gas-phase reaction PH3 → PH2 + H; a collision-limit estimate on r2SCAN-D4//PBE0-D3(BJ) with Lindemann falloff (remark: not checked against measurements); decadic logarithm of the maximum rate coefficient in s⁻¹ at 300 °C in 100 Pa of N2: -19.0